We ran rev-vdW-DF2 on the surface reaction MoF5_ads + H_ads → MoF4_ads + HF_ads on Si-terminated Mo5Si3(110) (remark: a much lower path may exist) and found that its Mo-F bond length in the transition state (breaking bond) is 2.10 angstrom, its dTS(F-H), forming bond is 1.25 angstrom, its abs(ν_imag) at the TS, rigid slab is 1057 cm^-1, its net Bader charge of the adsorbate at the transition state is -1.29 e and its zero-point energy correction to the forward activation energy is -0.09 eV.